* m-zirconium(IV) oxide, Y(Zr)-Va(O), global-minimum configuration found for each charge state: DD-r2SCAN (remark: the supercell may bias an open shell's anisotropy; not checked against measurements) strain derivative of the formation energy in charge state 0 under tensile biaxial strain in the (001) plane -47 meV/%, slope of defect formation energy vs. axial tensile strain, uniaxial stress in the [100] direction, q = 0 -34 meV/%
* Zr on Si's site near the interface of Hf0.5Zr0.5O2/SiO2 on Si(001), 2.5 Å into the amorphous SiO2 from interface 4, the lower (001) face of Si against SiO2, at a site bonded to 4 O, Fermi level at the VBM of Si, against hcp Zr and Si: DFT-r2SCAN (remark: one site in one model; not checked against measurements) E^f (q = 0) -1.31 eV
* amorphous SiO2 with 4.1 OH groups/nm², surface O atom (bonded to Si, and to N of the adsorbate; 1.1 Å below the adsorbate-free surface's top heavy atom) beside adsorbed atomic N, adsorbate coverage of 0.69 per nm²: r2SCAN on r2SCAN+rVV10 geometries (remark: one small patch, and a learned potential made the glass; the surface is metastable, as it has a lower form; a bond of the surface opens) Bader charge on O in the ground state -0.94 e, O Bader charge (core-hole state, incl. hole charge) -0.56 e, ground-state spin moment localized on O 0.18 Bohr magnetons, local spin moment of O in the presence of the core hole 0.05 Bohr magnetons
* single Co adatom on the Ta(110) surface whose outermost layer is one-quarter Ni: RPBE (remark: the same calculation in r2SCAN+rVV10 missed its lab check on metal adatoms; a lower site may have been missed; the adatom is metastable, as it's lower once it enters or rearranges the surface; the adatom is partly embedded, or the surface buckles under it; functionals disagree on its spin; the added element's arrangement is assumed) adatom adsorption energy, E_ads = E(slab+atom) − E(slab) − E(atom) -4.096 eV
* ZnSe (F-43m) with Li on 3.12% of the Zn sites (6.9×10²⁰ cm⁻³), periodic array of neutral dopants, at the undoped r2SCAN lattice, no spin-orbit coupling: LAK on r2SCAN geometries (remark: not checked against measurements) p/N_A 1
* H3PO4-mediated Si–N bond cleavage in the Si(NHSiH3)2(NH2)-NH2 cluster model of SiN_x in water, 3 additional explicit H₂O, etchant at 1 mol L⁻¹, alternative pathway (associative) rather than the lowest found: PBE0-D3(BJ)/SMD//B3LYP-D4 (remark: this method missed its lab check; ωB97M-V's Si-N barriers are far below those from measured etch rates) Gibbs free energy barrier at 25 °C (largest rise from the reactants or any preceding minimum) 27.7 kJ/mol
* oxygen vacancy near the a-La2O3/a-HfO2 interface, within a-HfO2, 5.4 Å beyond interface 1, first shell of 3 Hf: DFT-HSE06 (remark: one site in one model; the glass itself may hold the carrier; this method missed its lab check) ε(0/-2) − E_VBM, a-La2O3 4.08 eV, trap level (0/-2) below E_C of a-La2O3 0.65 eV, ε(0/-2) − E_VBM, a-HfO2 4.75 eV, trap level (0/-2) below E_C of a-HfO2 0.80 eV
* the aqueous cleavage of the Si-N bond of Si(NH2)F2-NHSiH3 (a cluster model of silicon nitride) by HF with HCl, 3 further explicit waters, etchant at 1 mol/L, its parts already together, associative path: DLPNO-CCSD(T)/CBS//B3LYP-D4 plus ωB97M-V/SMD solvation (remark: this method missed its lab check) free energy of the fourth transition state (Si–N bond breaking with hydrogen transfer) with respect to the isolated reactants at 25 °C -53.4 kJ/mol, ΔG of the product complex vs. separated reactants (25 °C) -120.7 kJ/mol
* oxygen grain-boundary diffusion along the CSL Σ5 (210)[001] symmetric tilt boundary in face-centred cubic copper: RPBE (remark: the same calculation in r2SCAN missed its lab check) diffusion activation energy along [001], including any defect formation 0.29 eV, diffusion activation energy along [1-20], including any defect formation 0.61 eV, change in diffusion activation energy from bulk to boundary (direction of lowest activation energy) -0.17 eV, minimum Q_gb plus segregation energy, relative to lattice diffusion -1.16 eV
* elementary step SiCl4* → SiCl3* + Cl* on the Cl-precovered (7.4 per nm²) Si-terminated Mo3Si(110) surface, surface cell area 1.35 nm²: harmonic transition-state theory on RPBE//rev-vdW-DF2 (remark: the layer rearranges into a higher form than its reference, and a lower one may exist; may be too fast, as any rise to the separated fragments isn't counted; the reactant is unbound in this method, so this means little) lg(k_fwd/s⁻¹) at 200 °C -18.8, lg(k_fwd/s⁻¹) at 300 °C -13.4, lg(k_fwd/s⁻¹) at 400 °C -9.7
* missing O atom with 2 F atoms added, near the boundary of amorphous HfO2 on amorphous In2O3, 2.0 Å into the a-HfO2 from interface 1: DFT-r2SCAN (remark: one site in one model; a lower state of another sort isn't counted; a lower structure may be missing; its depth differs with its charge; not checked against measurements) energy gained by binding 2 separate interstitial F atoms from 5.1 Å into a-HfO2 (positive if bound), E_F at the middle of the a-In2O3 band gap 3.28 eV, interstitial-F binding energy (positive if bound) relative to 2 separate F_i 5.1 Å into amorphous HfO2, Fermi energy at the a-In2O3 CBM 3.28 eV
* CH2OH adsorbed on Mo(110) precovered with 1.7 C6H6 per nm², 1.75 nm² cell: optB88-vdW//rev-vdW-DF2 (remark: the same calculation in rev-vdW-DF2 missed its lab check on clean surfaces; the clean surface's cell may differ in width) E_ads − E_ads(clean surface), positive if weaker 0.05 eV